Computed values

compound  method  remark  E_ads relative to the isolated atom, incorporated or surface-restructured configuration [eV]
a single Rh adatom at a B step (with a triangular microfacet), with Al in every second site of its edge, of Rh(111)  PBEsol  the same calculation in r2SCAN+rVV10 missed its lab check on metal adatoms; the added element's arrangement is assumed; one such structure, met by chance  -6.214
isolated Ir adatom on Ir(111) with 0.25 ML of Pb substituted into the surface layer  r2SCAN+rVV10  this method missed its lab check on metal adatoms; a lower site may have been missed; the added element's arrangement is assumed; one such structure, met by chance  -8.091
single Ru adatom at a type-A step edge (square microfacet) of Ru(0001) with every third edge atom replaced by Ti  PBEsol  the same calculation in r2SCAN+rVV10 missed its lab check on metal adatoms; the added element's arrangement is assumed; one such structure, met by chance  -7.721
lone copper adatom at a B step on Cu(111) whose edge has antimony in every second site  r2SCAN+rVV10  this method missed its lab check on metal adatoms; the added element's arrangement is assumed; one such structure, met by chance  -3.859
a single Mo adatom at a close-packed step, with Ag in every second site of its edge, of Mo(110)  r2SCAN+rVV10  this method missed its lab check on metal adatoms; the slab's magnetism may be an artefact; the added element's arrangement is assumed; one such structure, met by chance  -6.295
adsorbed Cu monomer on fully H-capped Si(111) (one H per topmost Si)  r2SCAN+rVV10  this method missed its lab check on metal adatoms; may depend on the cell and k-mesh; one such structure, met by chance  -2.229